crystal; space group; case; functional; net magnetic moment μ [Bohr magnetons per atom]
manganese disilicide (MnSi₂); P6₄22; cell parameters taken from VSi₂; DFT-LDA; 0.3
Ti-Ni-Ag compound Ti₂NiAg; P4/mmm; cell parameters taken from Sc₂NiAg; AM05; 0.3